{"compound": "LaMg2InSn", "space_group": "Cmcm, no. 63", "method": "r²SCAN", "density of states at the Fermi level with spin-orbit coupling [per eV per atom]": 0.34}
{"compound": "Li4AlNbO6", "space_group": "C2", "method": "r²SCAN", "conduction-band effective mass at 14° from the a axis [m₀]": 2.3, "electron m* (∥ b) [m₀]": 2.5, "electron effective mass m_e* at 14° from the (001) normal [m₀]": 11}
{"compound": "zirconium", "space_group": "R-3m, no. 166", "method": "r²SCAN", "interstitial electron count per f.u.": 0.02}
{"compound": "CrNi6Ga", "space_group": "P4/mmm, no. 123", "method": "r²SCAN", "Cr local moment [μB]": 2.31}
{"compound": "Rb2Li3Cl5", "space_group": "Immm", "method": "r2SCAN shifted to the HSE06 gap", "refractive index in the long-wavelength limit": 1.60, "electronic contribution to the dielectric constant": 2.55, "index of refraction at 589 nm": 1.61, "double refraction at long wavelengths": 0.005, "birefringence at 589 nm": 0.005, "Abbe no.": 51}
{"compound": "CaNi6Sb4", "space_group": "P-6m2, no. 187", "method": "r²SCAN", "interband contribution to ε_2 at 3 eV": 12, "interband contribution to ε_2 at 5 eV": 8.1}
{"compound": "BaSrMgF6", "space_group": "P-31c, no. 163", "method": "r²SCAN", "bandgap (r2SCAN, SOC not included) [eV]": 7.17}
{"compound": "Pd8SnSb2", "space_group": "C2/m, no. 12", "method": "r²SCAN", "enthalpy of formation [eV/atom]": -0.44}
{"compound": "ScAgAu2Al2", "space_group": "P-3m1", "method": "r²SCAN", "average Bader charge of Sc [e]": 1.62, "average Bader charge of Ag [e]": -0.40, "average Bader charge of Au [e]": -2.20, "average Bader charge of Al [e]": 1.59}
{"compound": "CsCuPaSe3", "space_group": "Cmcm, no. 63", "method": "HSE", "calculated electronic band gap [eV]": 2.12}
{"compound": "Pd", "space_group": "Im-3m", "method": "r²SCAN", "real part of the dielectric function at 633 nm": -17, "imaginary dielectric function ε_2(633 nm)": 14}
{"compound": "KLuZnS3", "space_group": "Cmcm, no. 63", "method": "r2SCAN shifted to the HSE06 gap", "threshold energy for direct absorption of 1 per micrometer [eV]": 3.87, "calculated absorption onset energy minus bandgap [eV]": 0.14, "threshold energy for direct absorption of 10 per micrometer [eV]": 4.48, "linear absorption coefficient (direct transitions, 589 nm) [per μm]": 0.00, "ideal solar conversion efficiency of a 0.5 micron thick PV cell without phonon-assisted absorption [%]": 0.1}